Calculated properties

| compound | symmetry | case | method | remark | result |
|---|---|---|---|---|---|
| CaGe3 | - | (101) film, about 13 Å thick, with Sn for the outermost Ge | HSE12s | - | computed electronic band gap 0.00 eV |
| CuTi3 | Pm-3m | Ta on the Ti site, 1 in 24 | DFT-r2SCAN | - | density of states within about 0.4 eV of the Fermi energy 1.358 states/eV per atom |
| LaNiGe | P4/nmm | (100) surface, 6.3 Å film | DFT-r2SCAN | - | E_surf 1.08 J m⁻² |
| Cu3SbS4 | Pmn2_1 | Na on the Sb site, 1 in 4 | DFT-r2SCAN | - | a 7.558 Å; lattice parameter b 6.526 Å; unit cell dimension c 6.262 Å; mean distance between the dopant and its 4 nearest neighbours 2.705 Å; atomic volume change ΔΩ/Ω_0 -0.232 % |
| Au2InSb | P-6m2 | (11-20) face, 4.3 Å film | DFT-PBEsol | doubtful | density of states within about 0.2 eV of the Fermi energy 0.635 states/eV per atom |
| In3SbTe2 | Immm | - | MACE-MPA-0 (machine-learned potential) | - | E_f -0.23 eV atom⁻¹ |
| AlGa3As3Sb | R3m | (11-20) face, 10.2 Å film | DFT-HSE06 | - | computed electronic band gap 1.16 eV |
| Sr4Ir2O9 | P-3m1 | - | DFT-PBEsol | - | computed electronic band gap 0.00 eV |
| Ir3Nb2Mg | P4/mmm | - | DFT-PBEsol | - | E_f -0.47 eV atom⁻¹ |
| Al6Cu3Ni2Co | Cmmm | Au on the Ni site, 1 in 4 | DFT-HSE06 | doubtful | total magnetic moment per cell 2.128 Bohr magnetons; maximum spin magnetic moment on a single atom 1.456 Bohr magnetons |
| Ir5Nb2Ta2 | Immm | - | DFT-r2SCAN | - | crystal density 17.59 g/cc; avg. NN distance r_NN 2.691 Å; average distance d_avg from Ta to the 12 nearest atoms 2.863 Å; average distance d_avg from Nb to the 12 nearest atoms 2.872 Å |
| AlGaP2 | P2_1/m | neutral vacancy on the P sublattice (next to 1 Al, 2 Ga and 1 P), 32-atom cell, from the pure elements | DFT-r2SCAN | - | E_f 2.88 eV |
| Cu3NiSc4 | P4/mmm | (110) face, 9.0 Å film | DFT-HSE06 | doubtful: it includes the strain energy of another functional's geometry | E_surf 1.32 J m⁻² |
| WZrMn2O8 | Cmmm | (010) face, 10.5 Å film | r²SCAN+rVV10 | not the ground state | computed electronic band gap 0.47 eV |
| BiSbSTe2 | - | sheet | DFT-PBEsol | - | CBM depth below vacuum 4.40 eV |
| ZnAu11Ba | P-1 | neutral vacancy on the Au sublattice (next to 11 Au, 1 Ba and 1 Zn), 26-atom cell | DFT-PBEsol | - | density of states within about 0.4 eV of the Fermi energy 0.273 states/eV per atom |
| Nb2Ti2PbBa3O12 | I4mm | - | DFT-r2SCAN | - | density of states within about 0.4 eV of the Fermi energy 0.231 states/eV per atom; mixing energy relative to Pb2TiNbO6 and Ba2TiNbO6 in the P4/mmm structure -4.001 meV per atom |
| Al3RuTa2 | P6_3/mmc | neutral vacancy on the Ru sublattice, 36-atom cell, from the pure elements | r²SCAN+D3(BJ)-ATM | - | E_f 2.75 eV |
| LaTaN2O | P21/m | C substituting for N (4-fold site), 1 in 12 | DFT-PBEsol | - | substitution energy 4.37 eV |
| Pt2AuCu | R-3m | (10-10) surface, 8.0 Å film | DFT-HSE06 | - | density of states within about 0.2 eV of the Fermi energy 0.428 states/eV per atom |
| Ag14PdPt | Amm2 | neutral vacancy on the Ag sublattice (site 5 of 7), 32-atom cell | r²SCAN+D3(BJ)-ATM | - | density of states within about 0.4 eV of the Fermi energy 0.297 states/eV per atom |
| PtCo4Mn3 | P-4m2 | Fe on the Co site (site 2 of 3), 1 in 16 | DFT-PBEsol | doubtful | a 3.581 Å; unit cell dimension c 7.071 Å; mean distance between the dopant and its 12 nearest neighbours 2.479 Å; atomic volume change ΔΩ/Ω_0 0.161 % |
| Rb2TeO2F4 | - | (110) film, about 10 Å thick ({10-10} on the underlying hexagonal axes), with Tl for the outermost Rb | HISS | - | ionisation energy 7.77 eV |
| W5Ta4 | I4/mmm | - | DFT-HSE06 | - | density of states within about 0.2 eV of the Fermi energy 0.544 states/eV per atom |
| NaCrSe2 | R3m | (11-20) surface, 5.6 Å film | DFT-PBEsol | - | E_surf 0.74 J m⁻² |
| Ag2MgGeTe4 | I-42m | (100) face, 12.7 Å film | WC | doubtful: it includes the strain energy of another functional's geometry | E_surf 0.49 J m⁻² |
| In3Ga2As5 | C2 | - | MACE-MPA-0 (machine-learned potential) | - | K_0 55 GPa |
| PdIrGe2 | Pmn2_1 | (100) face, 10.9 Å film | DFT-r2SCAN | - | density of states within about 0.2 eV of the Fermi energy 0.327 states/eV per atom |
| GaVHf | Imma | W on the vanadium site, 1 in 12 | DFT-r2SCAN | - | density of states within about 0.4 eV of the Fermi energy 0.855 states/eV per atom |
| Sn3Ir4La2Ge | P-4m2 | neutral vacancy on the Sn sublattice (4-fold site), 30-atom cell | r²SCAN+SOC | - | density of states within about 0.4 eV of the Fermi energy 0.505 states/eV per atom |
| SnZn2Mg2SiO8 | C2/m | - | DFT-r2SCAN | - | volume 10.8 A^3/atom |
| CoFe2 | I4/mmm | neutral vacancy on the Co sublattice, 27-atom cell, Co-rich | DFT-PBEsol | - | E_f 2.16 eV |